When a neutral Nb vacancy in CNbTi [#166] (cell size N$_{atoms}$ = 24) is calculated with DFT-PBEsol, the DOS within ~0.4 eV of E$_{F}$ is 0.631 states/eV per atom.

When Al$_{2}$As$_{4}$In$_{5}$N$_{3}$ [#160] is calculated with optB86b-vdW, the DOS within ~0.4 eV of E$_{F}$ is 0.083 states/eV per atom.

We ran DFT-PBEsol on a Ga atom occupying a Ge lattice site in L12 GeNi$_{3}$ (doped with 25% gallium) and found that its DOS within ~0.4 eV of E$_{F}$ is 0.862 states/eV per atom.

When a neutral Al vacancy (site 1 of 2) in Al$_{3}$SnV$_{12}$ [#47] (cell size N$_{atoms}$ = 32) is calculated with DFT (LDA), the DOS within ~0.4 eV of E$_{F}$ is 1.348 states/eV per atom.

When a neutral Zn vacancy (site 3 of 3) in La2AgZn4Ge3 [P-4m2] (30-atom cell) is calculated with optB88-vdW, the DOS within ~0.4 eV of E$_{F}$ is 0.380 states/eV per atom.

When a Hg atom occupying a Zn lattice site in Ni$_{2}$VZn [#123] (on 1 of 8 sublattice sites) is calculated with r²SCAN+SOC, the DOS within ~0.4 eV of E$_{F}$ is 0.698 states/eV per atom.

We ran DFT-r2SCAN on a neutral Se vacancy (5-fold site) in CsScSe$_{5}$U [#63] (cell size N$_{atoms}$ = 32) and found that its DOS within ~0.4 eV of E$_{F}$ is 0.262 states/eV per atom, its DOS spin polarization near E$_{F}$ is 99.38 %, its total spin moment m$_{s}$ of the cell is 7.999 μB and its maximum local spin moment is 2.094 μB.

When Ga substituting for Al (4-fold site) in In4Al2N5As [Cm] (1 in 6) is calculated with HISS, the DOS within ~0.4 eV of E$_{F}$ is 0.037 states/eV per atom.